{"compound": "hexacoordinate site on the (100) face of ScF3", "system": "top Sc atom (originally bonded to 6 F) carrying 3 HCOO (the surface has 3 F fewer), 1.62 nm² cell", "method": "r2SCAN+rVV10", "remark": "a state may be metastable", "Bader charge of the Sc atom [e]": 2.25, "total Bader charge of the ligands [e]": -2.15, "outward displacement of the Sc atom [Å]": -0.17, "length of the Sc atom's shortest bond to the surface [Å]": 2.00, "number of the Sc atom's remaining bonds to the surface": 3}
{"compound": "rhombohedral barium titanate", "system": "scandium replacing barium", "method": "r2SCAN", "Bader charge of the Sc atom (defect charge +1) [e]": 2.08}